Formula	Symmetry	Method	Volume per atom [Å³/atom]
Sr$_{2}$Au$_{3}$In$_{2}$	Cmcm	DFT-r2SCAN	25.8
La$_{4}$C$_{7}$	P2$_{1}$/c	DFT-r2SCAN	17.6
HfNiGa$_{4}$	Cmcm	DFT-r2SCAN	15.5
ScCu$_{4}$Zn	F$\bar{4}$3m	DFT-r2SCAN	13.5
YFe$_{3}$Co$_{2}$	P6/mmm	DFT-r2SCAN	14.5
Y2FeCo3Si4	P-4m2	DFT-r2SCAN	14.5
Rh5In4Ga	P4/mmm	DFT-r2SCAN	15.9
Cs2Au2P2S6	C2/m	r2SCAN+rVV10	27.1